Computed values

HSE run on Al6GaIn17O36 in P1 finished: calculated energy gap including spin-orbit interaction = 3.36 eV